Simulation summary

- O₃PtSn in R3̄: r²SCAN+rVV10 bulk modulus B0 41 GPa